{"compound": "Al2Ir3Mo", "space_group": "P4/mmm, tetragonal", "method": "GGA-PBEsol", "calculated VBM–CBM gap [eV]": 0.00}
{"compound": "Y2Pd6PS7", "space_group": "Cm", "system": "close pair", "method": "HSE", "density of states within about 0.4 eV of the Fermi energy [states/eV per atom]": 0.215}
{"compound": "Ir12VHf3", "space_group": "P4/mmm, tetragonal", "method": "r²SCAN", "density of states within about 0.4 eV of the Fermi energy [states/eV per atom]": 0.612}
{"compound": "Zn2NiSc3", "space_group": "P2/m, monoclinic", "method": "WC", "density of states within about 0.4 eV of the Fermi energy [states/eV per atom]": 0.767}
{"compound": "SrPd4Bi2", "space_group": "I4/mcm", "method": "GGA-PBEsol", "density of states within about 0.4 eV of the Fermi energy [states/eV per atom]": 0.491}
{"compound": "ordered In0.6Al0.4P0.2As0.8", "space_group": "Imm2, orthorhombic", "method": "r²SCAN", "volume [A^3/atom]": 25.5}
{"compound": "SbSeCl", "space_group": "P21/m, monoclinic", "system": "sheet, 1 layer", "method": "GW (G0W0@PBE)", "calculated direct gap Eg,dir [eV]": 2.732}
{"compound": "CoK2CsO2", "space_group": "I4/mmm, tetragonal", "system": "neutral O vacancy (V_{O}), 30-atom cell", "method": "r²SCAN", "remark": "doubtful: the run may have ended in a false, metastable or unconverged electronic or spin state", "calculated width of the largest electronic gap close to EF [eV]": 0.374, "calculated HOMO-LUMO gap [eV]": 0.000}